Computed values

[PBEsol ΔSCF on r2SCAN+rVV10 geometries] bare m-ZrO2(-111) surface, surface Zr atom (bonded to 5 O, and to C of the adsorbate; 0.9 Å below the adsorbate-free surface's top heavy atom) beside the adsorbed product of the step ZnEt* → Zn* + Et* (earlier: ZnEt2 dissociates at its bond to Et), adsorbed at an areal density of 0.75/nm² (remark: its lab check passed, but had no case like this; the product may have lower forms; less sure for a transition metal in a compound): Zr 3d5/2 core-level shift with respect to the substrate line = -0.07 eV